DFT results

Within r2SCAN+rVV10, a free-standing (111) film of 2 cation layers cut from polar orthorhombic (Pca21) ZrO2 (polar axis c, with 4 × (O replaced by 2 F) on each face per 46 Å² cell, faces named by its polarization as cut) (remark: not checked against measurements; the film left that phase as it relaxed, and what it became depends on the search; the phase may yet survive in DFT) is found to have a cation-plane spacing d(1–2), numbered inwards from the face at the positive end of the polarisation of 3.701 Å.
a free-standing (011) slab of polar orthorhombic (Pca21) HfO2 with 8 cation layers (polar axis along c, clean surfaces, labeled by the as-cut polarization) was studied in r2SCAN+rVV10 (remark: not checked against measurements; the film left that phase as it relaxed, and what it became depends on the search), where its cation-plane spacing d(1–2), numbered inwards from the face at the positive end of the polarisation equals 1.125 Å, its cation-plane spacing d(2–3), numbered inwards from the face at the positive end of the polarisation equals 2.503 Å, its cation-plane spacing d(3–4), numbered inwards from the face at the positive end of the polarisation equals 1.259 Å, its cation-plane spacing d(4–5), numbered inwards from the face at the positive end of the polarisation equals 2.417 Å, its cation-plane spacing d(5–6), numbered inwards from the face at the positive end of the polarisation equals 1.259 Å and its cation-plane spacing d(6–7), numbered inwards from the face at the positive end of the polarisation equals 2.503 Å.